Simulation summary

## GaIn2 [I4/mcm, #140]
isotropic Eliashberg theory in PBEsol results
Tc (isotropic Migdal–Eliashberg): 4.2 K

## Cd4Ge2O7(O3) [Imm2], temperature: 300
Boltzmann equation in PET-MAD, on a structure that the potential relaxed and DFT didn't results
average lattice thermal conductivity at room temperature from the Boltzmann transport equation with a machine-learned potential: 1.04 W/(m K)
highest principal lattice thermal conductivity at room temperature from the Peierls–Boltzmann equation with a machine-learned force field: 1.16 W/(m K)
smallest eigenvalue of κ_lat (ML potential, phonon BTE, T = 300 K): 0.84 W/(m K)
κL,max/κL,min at room temperature (MLIP, BTE): 1.38
κL,avg (300 K, isotopically pure, BTE, MLIP): 1.04 W/(m K)
average phonon broadening relative to mode frequency at room temperature from the BTE with a machine-learning force field: 7.67 %